Computed values

Calculations on Ca at the Σ3 (111)[1-10] symmetric tilt grain boundary in bcc Mo (one solute atom per 0.69 nm²) with PBEsol (remark: the same calculation in r2SCAN missed its lab check) yield a minimum segregation energy over all sites, relative to a substitutional site in bulk Mo (negative if bound) of -1.04 eV.

With r2SCAN + dilute-defect thermodynamics, we obtain for Al6Re [Cmcm] (0.2 at.% excess Al) (remark: this method missed its lab check on diffusion in compounds; a lower path may exist; may depend on the cell's size) an effective E$_a$ of diffusion by the divacancy mechanism at 300 °C, b direction, sum of formation and migration energies of 4.67 eV.

Calculations on the F$_\text{O}$–Na$_\text{Zn}$ center in ZnO (charge state 0, Cs symmetry) with r2SCAN yield an average Na–O bond length over 3 bonds to the defect Na of 2.172 Å, an average F–Zn bond length over 3 bonds to the defect F of 2.111 Å and a total spin moment m$_{spin}$ of 0 μB.

Calculations on the gas-phase abstraction Mo((CH3)3CN)2Cl2 + SiCl3 → Mo((CH3)3CN)2Cl + SiCl4 with ωB97X-D3(BJ) yield a Hirshfeld stockholder charge on the first product's molybdenum atom of 0.64 e, a length of the newly formed Si–Cl bond in the second product of 2.02 Å, a Mayer bond order of the second product's new silicon–chlorine bond of 1.25 and a Hirshfeld charge on Si in the second product of 0.34 e.

Calculations on the reaction Al(CH3)3I* → Al(CH3)3* + I* on Al/Cu-terminated η2-CuAl(001) (axes b < c < a) with rev-vdW-DF2 (remark: this method missed its lab check; only an estimate, as no saddle converged) yield an activation energy from the adsorbed reactant of 0.40 eV.

Calculations on the reaction Ge-Se + H2S → Ge-SH + H-Se of one molecule with one Ge-Se bond in a-GeSe$_2$ (lowest value found among bonds of this type) with r2SCAN on r2SCAN+rVV10 geometries (remark: the same calculation in r2SCAN+rVV10 missed its lab check on reaction energies; a learned potential made the glass) yield a product-state energy with the free molecule plus empty glass as the zero of energy (negative = more stable) of 0.11 eV.

Calculations on interstitial Cl near the Si$_4$O$_5$N$_2$/Si(001) interface (0.1 Å into the Si from interface 2, bonded to 1 Si at charge +1 and to 1 Si at charge -1, E$_F$ at the Si VBM, vs. Cl$_2$ molecules) with HISS (remark: one site in one model; includes a wider rearrangement of the stack; the defect moves or rebonds away from this site; not converged with the cell's size; not checked against measurements) yield a formation energy for a defect charge of -1 of 1.34 eV.

With r2SCAN ΔSCF on r2SCAN+rVV10 geometries, we obtain for a C atom (in C5MoO5; bonded to O and Mo, and to 3 Co of the surface) of the adsorbed product of the step Mo(CO)6 → Mo(CO)5* + CO* on pristine Co(0001) (θ = 1.19 nm⁻²) (remark: not checked against measurements; the product may have lower forms) a C 1s core-level shift (work function of the adsorbate-free surface added) with respect to C bound to O and Mo in gaseous molybdenum hexacarbonyl of -3.18 eV, an initial-state part of the C 1s shift (relative to C bonded to O and Mo in gaseous hexacarbonylmolybdenum, after adding the adsorbate-free surface's work function) of 0.04 eV and a final-state (screening) part of the C 1s shift (relative to C bonded to O and Mo in gaseous hexacarbonylmolybdenum, after adding the adsorbate-free surface's work function) of -3.22 eV.

Calculations on brittle cleavage parallel to the (111) crystallographic plane of PbTe [Fm$\bar{3}$m, #225] (stepped cleavage surface, 4.62 Å × 8.00 Å surface cell) with PBEsol on rescaled r2SCAN geometries (remark: not checked against measurements; may be of another magnetic state; may depend on the slab's thickness) yield a relaxed W$_{sep}$ (two-surface total, lowest-energy r2SCAN geometry found) of 0.782 J/m².

With r2SCAN+rVV10, we obtain for a slab model of the monoclinic Hf$_{0.5}$Zr$_{0.5}$O$_2$ (110) surface (P21/c, free-standing, 8 cation layers) (alternate-plane Hf/Zr ordering, 1 O_ads (peroxo) per 38 Å² on each side) (remark: not checked against measurements) a relaxation of the metal-layer spacing d_1,2 compared with the bulk crystal (first layer on the side with the higher vacuum energy level) of -18.4 %, a relaxation of the metal-layer spacing d_2,3 compared with the bulk crystal (first layer on the side with the higher vacuum energy level) of 7.4 %, a relaxation of the metal-layer spacing d_3,4 compared with the bulk crystal (first layer on the side with the higher vacuum energy level) of -4.5 %, a relaxation of the metal-layer spacing d_4,5 compared with the bulk crystal (first layer on the side with the higher vacuum energy level) of 2.6 %, a relaxation of the metal-layer spacing d_5,6 compared with the bulk crystal (first layer on the side with the higher vacuum energy level) of -4.4 % and a relaxation of the metal-layer spacing d_6,7 compared with the bulk crystal (first layer on the side with the higher vacuum energy level) of 7.2 %.

With rev-vdW-DF2 on r2SCAN+rVV10 geometries, we obtain for one Ne atom in a-Ta$_2$O$_5$ (at the minimum-energy site of one simulation cell, centre 2.55 Å from the closest atom of the guest-free glass, closest contact Ne···O = 2.63 Å) (remark: not checked against measurements; a learned potential made the glass) an E(host + dissolved gas) − E(host) − E(free gas) of 0.05 eV.

Calculations on N on O's site next to interstitial Ga in beta-Ga2O3 [C2/m] (charge +1, spin 1/2, on the O site with 3 Ga at a mean 1.87 Å, about Cs symmetry, nucleus: Ga with 3 O at 1.85 to 1.95 Å, 1 N at 1.96 Å and 1 Ga at 2.52 Å, part of the defect and with the most spin) with DD-PBE0 on HSE06 geometries (remark: this charge is never the stable one) yield a ⁶⁹Ga quadrupole coupling constant of -30.9 MHz and a spin-up minus spin-down electron count in the atom's Voronoi cell of 0.257 electrons.

Calculations on the etch step (*O)SiF(CH3)2 + HF(g) → *OH + SiF2(CH3)2(g) (HF breaking the last Si-O back bond) on (101) surface of α-cristobalite SiO$_2$ with a single-silanol density of 4.9 nm⁻² (lateral cell size: 1.63 nm²) with r2SCAN+rVV10 yield a ΔZPE‡ (relative to the adsorbed state) of -0.07 eV, a zero-point vibrational energy (ZPVE) contribution to the transition state energy relative to isolated reactants of 0.02 eV, a ZPE correction to E$_{ads}$ (before reaction) of 0.09 eV and a zero-point energy correction to the reaction energy from separated reactants to separated products of 0.06 eV.

Calculations on a Ga atom (bonded to 4 O; 3.99 Å from the defect) at an O vacancy holding one H (charge +1; as H on metal; the missing O was bonded to 2 Ga and 1 Zn; nearest metals Ga at 1.7 Å, Zn at 3.0 Å, Ga at 3.0 Å, Ga at 3.2 Å and Ga at 3.5 Å) in a-GaZnO (Ga:Zn = 2:1) with LAK on r2SCAN geometries (remark: such values missed their lab check; a learned potential made the glass; includes a lasting rearrangement of the glass) yield a ⁷¹Ga quadrupolar coupling constant C_Q of 11.5 MHz.

Calculations on the N$_\text{C}$–Sn$_\text{C}$ center in diamond (C) (most stable configuration of each charge state) with r2SCAN yield an algebraically smallest eigenvalue of P$_{ij}$, the elastic dipole tensor, in the 0 charge state (positive if the crystal expands) of 38.3 eV, a middle principal value of the elastic dipole tensor P$_{ij}$ at q = 0 (positive = expands the crystal) of 47.0 eV and a largest eigenvalue of the defect force-dipole tensor at charge 0 (positive when the defect expands the lattice) of 69.1 eV.

With r2SCAN+rVV10, we obtain for layered hexagonal (held flat) AlN with Zn on 8.33% of the cation sites and Ti on 8.33% of the cation sites (clamped to the wurtzite phase's (0001) plane at +1% biaxial strain, one quasi-random Al40Zn4Ti4N48 cell) (remark: not checked against measurements) a total energy difference with respect to the wurtzite-phase film of 285.9 meV per formula unit.